First-principles data

In on As's site near the interface of HfO2 on In-terminated InAs(001), 1.1 Å into the InAs from interface 2, the lower cation-terminated (001) face of InAs against HfO2, at a site bonded to 4 In / HSE06 (remark: one site in one model; one charge is only metastable; this method missed its lab check) / energy of the 0/-1 transition level relative to the valence-band edge of InAs: 0.65 eV / thermodynamic transition level (0/-1), energy below the conduction band edge of InAs: -0.41 eV / (0/-1) charge transition level above the VBM of amorphous HfO2: 2.80 eV / E_CBM(a-HfO2) − ε(0/-1): 2.75 eV / energy of the -1/-2 transition level relative to the valence-band edge of InAs: 0.75 eV / thermodynamic transition level (-1/-2), energy below the conduction band edge of InAs: -0.50 eV